Calculated properties

- tetragonal ZrSiS (001)/cubic AlP (100) interface: r²SCAN+rVV10 (remark: this method failed a lab check: work of separation) work of separation 0.43 J m⁻²
- Pnma Ru2Si(001) on P63/mmc Tb(10-10): r²SCAN+rVV10 work of separation 3.92 J m⁻², shortest film–substrate distance 2.62 angstrom, contact potential across the interface 1.33 eV
- tetragonal PdHg (101)/orthorhombic NbB (010) interface: r²SCAN+rVV10 work of separation 3.43 J m⁻², shortest film–substrate distance 2.47 angstrom, contact potential across the interface 0.62 eV
- pyrochlore Bi2Ir2O7 (100)/HfO2 (010) [Pbca] interface: r²SCAN+rVV10 (remark: this method failed a lab check: work of separation) work of separation 1.46 J m⁻²
- MAX-phase V2GaC (0001)/cubic LuS (100) interface: r²SCAN+rVV10 work of separation 2.49 J m⁻², shortest film–substrate distance 2.44 angstrom, contact potential across the interface 2.43 eV
- P4mm PbTiO3(100) on R3m MoS2(0001): r²SCAN+rVV10 work of separation 0.51 J m⁻², shortest film–substrate distance 2.84 angstrom, interface dipole 0.25 eV
- CuPd(110) on LiNbO3(11−20) (lithium niobate structure): r²SCAN+rVV10 (remark: this method failed a lab check: a work of adhesion's change between two substrates) work of separation 0.99 J m⁻², work of adhesion (lesser of the work of separation and twice the metal surface energy) 0.99 J m⁻², Young's contact angle 120 degrees
- P-4m2 InGaP2(112) [zincblende (110)] on R-3m RbLaSe2(10-14): r²SCAN+rVV10 work of separation 0.41 J m⁻², shortest film–substrate distance 2.71 angstrom, interface dipole 1.08 eV
- delafossite PtCoO2 (0001)/orthorhombic Sb2S3 (101) interface: r²SCAN+rVV10 (remark: this method failed a lab check: work of separation) work of separation 3.11 J m⁻²
- fluorite-type HgF2 (100)/cubic MnSe (100) interface: r²SCAN+rVV10 work of separation 1.97 J m⁻², shortest film–substrate distance 1.94 angstrom, interface dipole 2.24 eV
- tetragonal TiAl (001)/X1-La2SiO5 (010) interface: r²SCAN+rVV10 (remark: this method failed a lab check: work of separation) work of separation 1.61 J m⁻²
- Pnma HfSi(001) on Fm-3m CaF2(111): r²SCAN+rVV10 (remark: this method failed a lab check: work of separation) work of separation 1.04 J m⁻²